First-principles data

Q: What does r²SCAN+rVV10 give for BBeLiO3 [P21/c]?
A: The E_f is -2.71 eV atom⁻¹.

Task: estimate the r²SCAN+rVV10 result for Ag16AuSn7Te8S16 [Cm].
Answer: E_f -0.19 eV atom⁻¹